Calculated properties

r²SCAN predicts that Sc6GeS5 (space group No. 12) (species: S) has a decomposition energy for release of solid S of 3.74 eV per S atom and a weight loss as sulfur in the first decomposition step of 4.3 %.